## Li2 O3 Zr1 in Cmmm
SevenNet-0+D3(BJ) (machine-learned potential) results
mean atomic volume: 11 Å3/atom

## tetragonal PdO in P4_2/mmc, neutral fluorine interstitial, in the oxygen-rich limit, using a cell of 32 atoms
PBEsol results
ΔE_f: 0.0 eV